Calculated properties

crystal; system; theory; remark; EA_vert [eV]
gaseous Co(NO); name: nitrosylcobalt; PBE0-D3(BJ)//ωB97X-D3(BJ); "not checked against measurements; a ground state's spin is unsure; lacks the spin-orbit correction"; 1.27